With r²SCAN+rVV10, we obtain for the reaction Si-Si + HCl → Si-Cl + H-Si of one molecule with one Si-Si bond in glassy SiO_x at x = 1.5 (Si44O66 structural model) (encounter complex, one 2.31 Å Si–Si bond taken as typical, attacked Si bonded to 1 O and 3 Si, leaving Si to 3 O and 1 Si angled at 105°, 111°, 116° from the bond) (remark: the glass is a bond-switching model) a distance d between the Si at the site of attack and the leaving Si of 2.30 Å, a distance between the attacked Si and the Cl of the molecule of 4.03 Å, an internuclear distance r from the transferred H to the Cl of the attacking molecule of 1.31 Å and an interatomic distance between the departing Si and the migrating H of 4.28 Å.